Calculated properties

Crystal, System, Method, Remark, Result
an O vacancy holding one H in amorphous In-Ga-Zn oxide (In:Ga:Zn = 4:2:3), -, HSE06 (relaxed in HSE06), a learned potential made the glass; not checked against measurements, "standard deviation over sites of the reaction energy per H of filling the vacancy from H2 gas (charge 0 when empty and +1 when filled, Fermi level at the conduction band minimum) 0.29 eV; standard deviation over sites of the reaction energy per H of filling the vacancy from H2 gas (charge +2 when empty and +1 when filled, Fermi level at the conduction band minimum) 0.31 eV"
clean Ru(0001) vs. AlN(0001) with 75% of the surface Al atoms terminated by NH2 and 25% by NH3, "initial uptake of bis(ethylcyclopentadienyl)ruthenium after the inhibitor butanal (100 Pa; a full layer wherever it stays), P_prec = 10 Pa", transition-state theory on r2SCAN+rVV10 (no better than guessing on published processes), "this method missed its lab check on sticking probabilities; first steps on ideal surfaces, not a film's selectivity; this approach missed its lab check on selectivity; uptake on AlN is rough; uptake on Ru(0001) is rough", log10 of the uptake rate on Ru(0001) over that on AlN (150 °C) 24.2; log10 of the uptake rate on Ru(0001) over that on AlN (250 °C) 19.3; log10 of the uptake rate on Ru(0001) over that on AlN (350 °C) 16.1